Computed values

Crystal & Symmetry & System & Functional & Mean distance from Be to 3 P neighbours (for the defect's Be, 64-site cell, one k-point) [Å] & Net spin moment [μB] \\
\hline
zinc-blende InP & F-43m & Be on In's site next to Se on P's site, charge 0, C3v symmetry & DFT-r2SCAN & 2.233 & 0 \\